Simulation summary

RS-DDH run on Zn3HfTi2N6 in C2/m finished: calculated band gap = 1.51 eV
LAK run on SrBO3 in #1 finished: calculated band gap = 4.34 eV
DFT-PBEsol run on ScZrCoZn in #99, shear strain of +4.5% between the [001] and [100] directions finished: calculated band gap = 0.00 eV
DFT-PBEsol run on BaCa2P2 in P-3m1 finished: calculated band gap = 1.39 eV